* Fe2AlSi [Pm-3m, no. 221], neutral vacancy on the Si sublattice (site 1 of 2), 32-atom cell, from the pure elements: r2SCAN+rVV10 E_form 1.8 eV
* MoMn2Al [Fm-3m, no. 225], neutral Mo antisite on the Mn site, 32-atom cell, from the pure elements: PET-OMat-S (machine-learned potential) E_form 0.9 eV
* UNi5 [F-43m, no. 216], neutral H interstitial, 24-atom cell, Ni-rich: r2SCAN+rVV10 E_form 0.0 eV
* NaFe2BiO6 [R3], neutral Na vacancy, 40-atom cell, from the pure elements: DFT (r2SCAN) E_form 4.4 eV
* Hf2MoGa5 [I4/mmm, no. 139], neutral Ga antisite on the Hf site, 32-atom cell, from the pure elements: r2SCAN+SOC (remark: doubtful: it includes the strain energy of another functional's geometry) E_form 1.9 eV
* CaCu2Zn2 [I4/mmm, no. 139], neutral vacancy on the Cu sublattice (6-fold site), 30-atom cell, from the pure elements: vdW-DF-cx (remark: doubtful: it includes the strain energy of another functional's geometry) E_form 0.8 eV
* Ir2PtCuAl8 [P422, no. 89], neutral vacancy on the Ir sublattice (next to 8 Al and 2 Cu), 24-atom cell, from the pure elements: DFT (PBEsol) E_form 2.7 eV
* HfAuAg [I4mm], neutral Au vacancy, 27-atom cell, from the pure elements: hybrid DFT (HSE06) (remark: doubtful: it includes the strain energy of another functional's geometry) E_form 2.0 eV
* Cd2SSe [P-1, no. 2], neutral vacancy on the S sublattice (site 1 of 2), 36-atom cell, from the pure elements: r2SCAN+D4+SOC (remark: doubtful: it includes the strain energy of another functional's geometry) E_form 2.8 eV
* CaMg8Rh4 [C2/m, no. 12], neutral Mg antisite on the Rh site, 26-atom cell, from the pure elements: PET-OMAD-S (machine-learned potential) E_form 1.1 eV
* LiCa2AgCl6 [R3, no. 146], neutral Ag interstitial, 30-atom cell, from the pure elements: DFT (r2SCAN) (remark: doubtful: the cell isn't fully relaxed) E_form 2.7 eV
* Y4N2STe2 [C2/m, no. 12], neutral H interstitial, 27-atom cell, from the pure elements: r2SCAN+D3(BJ)-ATM (remark: doubtful: it includes the strain energy of another functional's geometry) E_form 0.3 eV